When neutral lithium at an interstitial site in Sn3GeO8 (Immm) (24-atom supercell, elemental reference states) is calculated with PBEsol, the formation energy is -0.85 eV. We ran r2SCAN on a neutral indium monovacancy (site 3 of 5) in Ca3MgIn12 (P4/mmm) (32-atom supercell, elemental reference states) (remark: doubtful) and found that its formation energy is 0.58 eV. We ran r2SCAN on a neutral sulfur monovacancy (site 5 of 5) in Cd5ZnS5Te (Cm) (36-atom supercell, elemental reference states) and found that its formation energy is 3.03 eV. When a neutral zinc monovacancy in Y4ZnSe3 (I4/mmm) (32-atom supercell, elemental reference states) is calculated with PBEsol, the formation energy is 1.14 eV.